First-principles data

Compound & System & Functional & Remark & Result \\
\hline
bare m-HfO2(-111) surface & one impact of a neutral 25 eV F atom, incidence: normal, impact parameters: 0.80 Å (O, 1.2 Å deep) and 1.59 Å (Hf, 1.2 Å deep), slab temperature: 0 K, depth origin: topmost host atom, positive downward & r2SCAN molecular dynamics & one trajectory, not a mean & kinetic energy of the projectile (at 0.6 fs) 25.24 eV; kinetic energy of the projectile (at 4.5 fs) 25.42 eV; kinetic energy of the projectile (at 8.4 fs) 25.64 eV; kinetic energy of the projectile (at 12.3 fs) 25.72 eV; kinetic energy of the projectile (at 16.3 fs) 21.85 eV; kinetic energy of the projectile (at 21.2 fs) 9.74 eV \\
α-quartz SiO2(0001) with 9.7 geminal silanols per nm², after 9.7 exchanges per nm² of OH for Cl & one impact of a neutral 50 eV Ar atom, incident along the normal, on a line that passes 1.93 Å from Cl 0.7 Å above the top and 0.54 Å from O 1.4 Å below the top, slab at 0 K, depths below the host's highest atom, negative above it & r2SCAN molecular dynamics & one trajectory, not a mean & kinetic energy of the projectile (at 26.5 fs) 33.68 eV; kinetic energy of the projectile (at 30.4 fs) 18.63 eV; kinetic energy of the projectile (at 78.4 fs) 2.26 eV; kinetic energy of the projectile (at 226.3 fs) 0.69 eV; kinetic energy of the projectile (at 423.1 fs) 0.54 eV; kinetic energy of the projectile (at 588.7 fs) 0.04 eV \\